| Formula | Symmetry | Theory | Result | experimental value |
|---|---|---|---|---|
| CsTi3O6 | Cmcm | r²SCAN | density 3.75 g/cm³; energy above competing phases 30 meV/atom; cohesive energy 6.27 eV/atom | - |
| CuInZrSe3 | Cmcm | r2SCAN+rVV10 | density 6.16 g/cm³; energy above competing phases 40 meV/atom; cohesive energy 4.44 eV/atom | - |
| Mg2CdSe3 | P-3m1 | r²SCAN | density 5.17 g/cm³; energy above competing phases 58 meV/atom; cohesive energy 3.20 eV/atom | - |
| orthorhombic GdAlO3 | - | r²SCAN | density 7.44 g/cm³; energy above competing phases -19 meV/atom; cohesive energy 6.81 eV/atom | density 7.44 g/cm³ (perovskite, from unit-cell volume) |
| NiSc2S3 | C2/c | r²SCAN | density 3.63 g/cm³; cohesive energy 5.25 eV/atom | - |
| MgCrB4 | Immm | r²SCAN | density 3.89 g/cm³; energy above competing phases 29 meV/atom; cohesive energy 5.25 eV/atom; states at Fermi level 0.15 per eV per atom | - |
| Si3O6S | P2_1 | r²SCAN | density 2.30 g/cm³; energy above competing phases 15 meV/atom; cohesive energy 6.10 eV/atom | - |
| BiAs | R3 | r2SCAN+D4 | density 7.78 g/cm³; states at Fermi level 0.13 per eV per atom | - |
| Rb2ZnSiTe2Se2 | P-42_1m | r2SCAN+rVV10 | density 4.65 g/cm³; cohesive energy 3.20 eV/atom | - |
| LiSi6N4 | Cc | r²SCAN | density 2.68 g/cm³; energy above competing phases 60 meV/atom; cohesive energy 5.29 eV/atom | - |
| La2Ta2O7Br2 | P4_2/m | r²SCAN | density 6.97 g/cm³; cohesive energy 6.71 eV/atom | - |
| half-Heusler TiIrSb | F-43m | r²SCAN | density 10.40 g/cm³; energy above competing phases -230 meV/atom; cohesive energy 5.72 eV/atom | - |
| Ag2AuSn | Pmmn | PBEsol | density 12.09 g/cm³; energy above competing phases 14 meV/atom; states at Fermi level 0.30 per eV per atom | - |
| Ag2HgSnTe4 | P3m1 | r2SCAN+rVV10 | density 7.26 g/cm³; energy above competing phases 83 meV/atom; cohesive energy 2.65 eV/atom; states at Fermi level 0.42 per eV per atom | - |
| Ni5ZnIn2N2 | I4/mmm | revTPSS | density 8.73 g/cm³; states at Fermi level 0.50 per eV per atom | - |
| WNiPd | Pmmn | r²SCAN | density 14.30 g/cm³; cohesive energy 5.58 eV/atom; states at Fermi level 0.59 per eV per atom | - |